{"formula": "Pca2_1 HfO2 (100) slab in vacuum (3 cation layers)", "case": "polar axis c, bare", "xc": "HSE06 on r²SCAN+rVV10 geometries", "remark": "not checked against measurements; it may have no barrier to the lower form; only metastable; the k-mesh can miss a band edge", "IP (average of both sides) [eV]": 7.62, "electron affinity referenced to the mean vacuum level of the two surfaces [eV]": 2.98, "calculated energy band gap (counting any surface states) [eV]": 4.65}
{"formula": "substrate-free Hf0.5Zr0.5O2 film 6 cation layers thick, cut parallel to the (100) plane of the non-polar Pbcn crystal", "case": "indexed on a 4.9 × 5.7 × 5.2 Å cell, Hf and Zr in alternate planes, at +3% biaxial strain, bare", "xc": "HSE06 on r²SCAN+rVV10 geometries", "remark": "not checked against measurements; the k-mesh can miss a band edge", "IP (average of both sides) [eV]": 8.52, "electron affinity referenced to the mean vacuum level of the two surfaces [eV]": 2.83, "calculated energy band gap (counting any surface states) [eV]": 5.69}
{"formula": "freestanding (-111)-oriented monoclinic ZrO2 (P21/c) thin film with a thickness of 6 cation layers", "case": "2×1 cell, bare", "xc": "one-shot HSE06 on r²SCAN+rVV10 orbitals and geometries", "remark": "this method missed its lab check; the k-mesh can miss a band edge", "E_vac − E_VBM(bulk) averaged over both surfaces [eV]": 7.89}